Calculated properties

With Eliashberg theory (on r2SCAN's linear response, with PBEsol's spin-orbit correction), we obtain for the Ni-Pt-Pb compound NiPtPb2 [P-3m1, #164] (spin-orbit: if heavy) a r2SCAN superconducting transition temperature from isotropic Eliashberg theory including any spin-orbit correction of 0.0 K, a superconducting transition temperature from anisotropic Eliashberg theory in r2SCAN, including any correction for spin-orbit coupling of 0.0 K, a r2SCAN e-ph coupling parameter λ (incl. SOC correction, if any) of 0.37, a logarithmic moment ω_log of the Eliashberg spectral function at the r2SCAN level, after any spin-orbit correction of 9.7 meV, a γ (r2SCAN, with SOC correction if any) of 5.86 mJ/(mol K²) and a λep⟨(ħω)²⟩ of 52 meV². Calculations on Hf2Ti2N3Cl2 [P-3m1, #164] (spin-orbit: if heavy) with Eliashberg theory (on r2SCAN's linear response, with PBEsol's spin-orbit correction) yield a r2SCAN superconducting transition temperature from isotropic Eliashberg theory including any spin-orbit correction of 3.4 K, a superconducting transition temperature from anisotropic Eliashberg theory in r2SCAN, including any correction for spin-orbit coupling of 4.0 K, a r2SCAN e-ph coupling parameter λ (incl. SOC correction, if any) of 0.58, a logarithmic moment ω_log of the Eliashberg spectral function at the r2SCAN level, after any spin-orbit correction of 23.2 meV, a γ (r2SCAN, with SOC correction if any) of 11.92 mJ/(mol K²) and a clean-limit London penetration depth (r2SCAN, with any spin-orbit correction) of 69 nm.